Within r2SCAN, Ba₂Ir₃InSn₄ [P4̄m2] is found to have a mean atomic volume of 25 Å^3/atom.
K₂Pd(IO₃)₆ [R3̄] was studied in r2SCAN, where its mean atomic volume equals 15 Å^3/atom.
LaZr9O20 [P1] was studied in r2SCAN, where its mean atomic volume equals 12 Å^3/atom.
Within r2SCAN+rVV10, Na₃PrNd₂Te₆ [C2/m] is found to have a mean atomic volume of 33 Å^3/atom.
Within r2SCAN, YPd5Ga7 [Imm2] is found to have a mean atomic volume of 16 Å^3/atom.
YCuOTe [P4/nmm] was studied in r2SCAN, where its mean atomic volume equals 19 Å^3/atom.
Ti₄Rh₄Pt₅ [I4/m] was studied in r2SCAN, where its mean atomic volume equals 15 Å^3/atom.
Within r2SCAN, YSc₂GaC [P4/mmm] is found to have a mean atomic volume of 20 Å^3/atom.
Within r2SCAN, CaPd₂Au [P4/mmm] is found to have a mean atomic volume of 18 Å^3/atom.
Within r2SCAN, Sr₂RhO₃ [Immm] is found to have a mean atomic volume of 15 Å^3/atom.
LiTbTe₂ [P3̄m1] was studied in r2SCAN+rVV10, where its mean atomic volume equals 28 Å^3/atom.
Ca3YZn4 [P4/mmm] was studied in r2SCAN, where its mean atomic volume equals 24 Å^3/atom.